Simulation summary

PBEsol+SOC gives the (100) surface of YFeSi (P4/nmm) (6.0 Å film) a near-Fermi-level density of states (DOS, window half-width ≈ 0.2 eV) of 0.978 states/eV per atom, a largest local spin magnetic moment μ_spin of 1.300 μB and a max. abs. orbital moment on a single atom of 0.045 μB.
AM05 predicts that tetragonal Pt4AuCu (#123) has a near-Fermi-level density of states (DOS, window half-width ≈ 0.2 eV) of 1.263 states/eV per atom.
r²SCAN+SOC gives the (100) surface of HfPdCu (I4mm) (8.4 Å film) a near-Fermi-level density of states (DOS, window half-width ≈ 0.2 eV) of 0.684 states/eV per atom.
DFT-LDA gives a (0 0 1) slab of orthorhombic cobalt monogermanide (CoGe) (#62) (6.0 Å thick film) a near-Fermi-level density of states (DOS, window half-width ≈ 0.2 eV) of 0.743 states/eV per atom.
HSE06 hybrid DFT predicts that the (001) surface of Hf2TaGe6 (C222) (6.9 Å film) (remark: doubtful) has a near-Fermi-level density of states (DOS, window half-width ≈ 0.2 eV) of 0.474 states/eV per atom.
DFT (PBEsol) predicts that a (0 0 1) slab of orthorhombic Sr2LaF8 (#71) (12.1 Å thick film) has a near-Fermi-level density of states (DOS, window half-width ≈ 0.2 eV) of 0.630 states/eV per atom.
r²SCAN+D3(BJ) predicts that SrAg2GaS4 (I-42m) has a near-Fermi-level density of states (DOS, window half-width ≈ 0.2 eV) of 0.352 states/eV per atom.
r²SCAN+D3(BJ) predicts that tetragonal Ca2Mg3Y (#123) has a near-Fermi-level density of states (DOS, window half-width ≈ 0.2 eV) of 0.918 states/eV per atom.